crystal	space group	system	observed	method	remark	result
LaHCl2	P63/mmc	-	-	r²SCAN+rVV10	-	formation energy -2.17 eV per atom
CuBe2GaSe4(111) slab	I-42m, #121	-	-	r²SCAN+rVV10	may be polar	surface energy 0.83 J/m²
LaY(0001) slab	R3m, #160	-	-	DFT (r2SCAN)	on the second side of (0001), next to La	barrier to splitting gaseous CH4 in r2SCAN 0.815 eV; energy of CH4's fragments side by side in r2SCAN -0.81 eV; transition-state energy for splitting CH4 in r2SCAN 0.81 eV
copper magnesium tin selenide	I-4, #82	-	Cu2MgSnSe4 (tetragonal, I-42m): density 5.188 g/cm³ (directly measured density)	DFT (r2SCAN)	-	density 5.07 g/cm³; energy above competing phases 23 meV/atom; cohesive energy 3.47 eV/atom
Ca3C3Br2	Cmcm, #63	-	-	the study of doping limits (r²SCAN+rVV10, against HSE06's band edges)	-	n-type doping limit below the conduction-band bottom -0.74 eV; p-type doping limit above the valence-band top 0.52 eV
Ba7Sr8LaO16	R-3m, #166	-	-	r²SCAN0	-	density 5.73 g/cm³; energy above competing phases 49 meV/atom
chalcopyrite copper gallium telluride(111) slab	I-42d, #122	-	-	r²SCAN+rVV10	may be polar	surface energy 0.61 J/m²
BaLa2MgO5	Immm, #71	-	-	DD-RSH-CAM with spin-orbit coupling	-	calculated band gap 5.17 eV
Ni2Co3O8	Imm2, #44	-	-	DFT (r2SCAN)	the magnetic order is undecided	net magnetic moment 0.00 μB per atom
LiErW2O8(111) slab	P2/c, #13	-	-	DFT (r2SCAN)	-	surface energy 0.63 J/m²
Sc3Si	P42/n, #86	-	-	DFT (r2SCAN)	-	formation energy -0.50 eV per atom
MgZn2S3	Cmc21	-	-	the study of doping limits (r²SCAN, against HSE06's band edges)	-	n-type doping limit below the conduction-band bottom 0.28 eV; p-type doping limit above the valence-band top -0.03 eV
rocksalt gallium nitride	Fm-3m, #225	-	-	RPA on RPBE's orbitals, for r²SCAN's lowest face	-	surface energy by the RPA 1.22 J/m²
KPd3Hg2	P6/mmm	(10-10) surface	-	DFT (r2SCAN)	-	surface energy 0.79 J/m²
AsS2	C2/m, #12	-	-	hybrid DFT (HSE06)	-	calculated band gap 1.63 eV
ZrMoO4(110) slab	P2/c, #13	-	-	r²SCAN+rVV10	-	surface energy 1.42 J/m²